Simulation summary

r²SCAN+rVV10 gives a substrate-free ZrO₂ film with a thickness of 8 cation layers, cut parallel to the (101) plane of the polar Pca21 crystal (polar c axis, +1.5% in-plane biaxial strain, 1 OH⁻ on the P+ face and 1 H⁺ on the P− face per 38 Å²) (remark: not checked against measurements) an avg. cation Bader charge, cation layer no. 1 from positive polar face of 2.64 e, an avg. cation Bader charge, cation layer no. 2 from positive polar face of 2.65 e, an avg. cation Bader charge, cation layer no. 3 from positive polar face of 2.68 e, an avg. cation Bader charge, cation layer no. 4 from positive polar face of 2.68 e, an avg. cation Bader charge, cation layer no. 5 from positive polar face of 2.68 e and an avg. cation Bader charge, cation layer no. 6 from positive polar face of 2.68 e.
r²SCAN+rVV10 gives a substrate-free Hf₀.₅Zr₀.₅O₂ film with a thickness of 12 cation layers, cut parallel to the (010) plane of the polar Pca21 crystal (polar axis along c, alternating Hf and Zr planes, clean surfaces) (remark: not checked against measurements) an average cation Bader charge in cation layer 1 from the surface (averaged over both surfaces) of 2.58 e, an average cation Bader charge in cation layer 2 from the surface (averaged over both surfaces) of 2.66 e, an average cation Bader charge in cation layer 3 from the surface (averaged over both surfaces) of 2.67 e, an average cation Bader charge in cation layer 4 from the surface (averaged over both surfaces) of 2.67 e, an average cation Bader charge in cation layer 5 from the surface (averaged over both surfaces) of 2.67 e and an average cation Bader charge in cation layer 6 from the surface (averaged over both surfaces) of 2.67 e.
r²SCAN+rVV10 gives an unsupported 6-cation-layer HfO₂ (001) slab cleaved from the tetragonal P42/nmc phase (Miller indices refer to a 3.6 × 3.6 × 5.2 Å cell, 2 O per 25 Å² cell on each surface replaced by 2 F each) (remark: not checked against measurements; it may have no barrier to the lower form; only metastable) an average cation Bader charge in cation layer 1 from the surface (averaged over both surfaces) of 2.70 e, an average cation Bader charge in cation layer 2 from the surface (averaged over both surfaces) of 2.69 e and an average cation Bader charge in cation layer 3 from the surface (averaged over both surfaces) of 2.67 e.